Simulation summary

With optB88-vdW//r²SCAN+rVV10, we obtain for tricarbonyl(cycloheptatriene)molybdenum adsorbed on a full inhibitor layer of (dimethylamino)trimethylsilane (bound by SiMe3(NMe2) + H* → SiC3H9* + C2H7N; 2.7 per nm²), less one molecule per cell, on amorphous Al2O3 surface bearing 7.2 OH groups per nm² (1.11 nm² of surface per supercell) (remark: not checked against measurements; one patch of a glass that a learned potential made; the slab has a lower form) a ΔE_ads for the molecularly adsorbed state (negative = stable) of -1.19 eV.